{"formula": "InGaSe3", "sg": "Cmc21", "xc": "r2SCAN+rVV10", "exfoliation energy (E_exf) [meV/Å^2]": 16.4, "E_exfol/atom [meV per atom]": 41, "monolayer E_vac − E_VBM [eV]": 6.44, "E_vac − E_CBM (monolayer) [eV]": 4.64}
{"formula": "rhombohedral Ca3GeI8", "sg": "R-3m, no. 166", "xc": "r2SCAN+rVV10", "exfoliation energy (E_exf) [meV/Å^2]": 10.7, "E_exfol/atom [meV per atom]": 60, "exfoliation energy relative to a lower-energy bulk stacking [meV/Å^2]": 11.0}
{"formula": "MnRhSe2", "sg": "Pmm2", "xc": "r2SCAN+rVV10", "exfoliation energy (E_exf) [meV/Å^2]": 27.8, "E_exfol/atom [meV per atom]": 105, "Fermi-level DOS of the isolated layer [per eV per atom]": 0.84, "vacuum level difference between the two sides of the monolayer [eV]": 0.23, "layer thickness between outermost atomic planes [angstrom]": 2.99}
{"formula": "monoclinic Nb2PtSe7", "sg": "C2/m, no. 12", "xc": "r2SCAN+rVV10", "exfoliation energy (E_exf) [meV/Å^2]": 23.7, "E_exfol/atom [meV per atom]": 79, "Fermi-level DOS of the isolated layer [per eV per atom]": 0.15, "energy overlap between the valence and conduction bands of a single layer [eV]": 0.03, "monolayer work function [eV]": 5.29}
{"formula": "FePd2Se6", "sg": "C2/m", "xc": "r2SCAN+rVV10", "exfoliation energy (E_exf) [meV/Å^2]": 21.8, "E_exfol/atom [meV per atom]": 83, "exfoliation energy relative to a lower-energy bulk stacking [meV/Å^2]": 27.6, "monolayer E_vac − E_VBM [eV]": 5.52}
{"formula": "rhombohedral AcIS", "sg": "R-3m, no. 166", "xc": "r2SCAN+rVV10", "exfoliation energy (E_exf) [meV/Å^2]": 10.4, "E_exfol/atom [meV per atom]": 36, "monolayer E_vac − E_VBM [eV]": 6.74}
{"formula": "monoclinic MnTa2Te6", "sg": "C2/m, no. 12", "xc": "r2SCAN+rVV10", "exfoliation energy (E_exf) [meV/Å^2]": 25.0, "E_exfol/atom [meV per atom]": 102, "Fermi-level DOS of the isolated layer [per eV per atom]": 0.31, "monolayer work function [eV]": 4.93, "layer thickness between outermost atomic planes [angstrom]": 3.98}
{"formula": "monoclinic Ag4Br5F2", "sg": "C2/m, no. 12", "xc": "r2SCAN+rVV10", "exfoliation energy (E_exf) [meV/Å^2]": 21.1, "E_exfol/atom [meV per atom]": 47, "Fermi-level DOS of the isolated layer [per eV per atom]": 0.41, "monolayer work function [eV]": 6.23, "net magnetic moment of the monolayer [μB per formula unit]": 0.36}
{"formula": "rhombohedral Br8Sn3V", "sg": "R-3m, no. 166", "xc": "r2SCAN+U+rVV10", "exfoliation energy (E_exf) [meV/Å^2]": 10.9, "E_exfol/atom [meV per atom]": 56, "exfoliation energy relative to a lower-energy bulk stacking [meV/Å^2]": 11.5, "monolayer E_vac − E_VBM [eV]": 5.93}
{"formula": "orthorhombic Au2S3Sn", "sg": "Cmc21, no. 36", "xc": "r2SCAN+rVV10", "exfoliation energy (E_exf) [meV/Å^2]": 20.0, "E_exfol/atom [meV per atom]": 87, "monolayer E_vac − E_VBM [eV]": 5.88}
{"formula": "monoclinic Bi2GaIn", "sg": "C2/m, no. 12", "xc": "r2SCAN+rVV10", "exfoliation energy (E_exf) [meV/Å^2]": 45.2, "E_exfol/atom [meV per atom]": 105, "Fermi-level DOS of the isolated layer [per eV per atom]": 0.31, "monolayer work function [eV]": 4.34, "layer thickness between outermost atomic planes [angstrom]": 9.81}
{"formula": "monoclinic NiSe4V", "sg": "Cm, no. 8", "xc": "r2SCAN+rVV10", "exfoliation energy (E_exf) [meV/Å^2]": 23.7, "E_exfol/atom [meV per atom]": 83, "Fermi-level DOS of the isolated layer [per eV per atom]": 0.28, "monolayer work function [eV]": 5.46, "net magnetic moment of the monolayer [μB per formula unit]": 1.34}
{"formula": "rhombohedral FeMn3O8", "sg": "R-3m, no. 166", "xc": "r2SCAN+U+rVV10", "exfoliation energy (E_exf) [meV/Å^2]": 21.7, "E_exfol/atom [meV per atom]": 51, "monolayer E_vac − E_VBM [eV]": 8.34, "E_vac − E_CBM (monolayer) [eV]": 6.55}
{"formula": "monoclinic CoO2", "sg": "C2/m, no. 12", "xc": "r2SCAN+U+rVV10", "exfoliation energy (E_exf) [meV/Å^2]": 22.4, "E_exfol/atom [meV per atom]": 51, "monolayer E_vac − E_VBM [eV]": 8.69, "E_vac − E_CBM (monolayer) [eV]": 7.14}
{"formula": "trigonal At2Ce2Ge", "sg": "P-3m1, no. 164", "xc": "r2SCAN+rVV10", "exfoliation energy (E_exf) [meV/Å^2]": 14.2, "E_exfol/atom [meV per atom]": 48, "exfoliation energy relative to a lower-energy bulk stacking [meV/Å^2]": 14.6}
{"formula": "CoPd2Se6", "sg": "C2/m", "xc": "r2SCAN+rVV10", "exfoliation energy (E_exf) [meV/Å^2]": 27.7, "E_exfol/atom [meV per atom]": 106, "exfoliation energy relative to a lower-energy bulk stacking [meV/Å^2]": 38.7, "Fermi-level DOS of the isolated layer [per eV per atom]": 0.37, "monolayer work function [eV]": 5.69}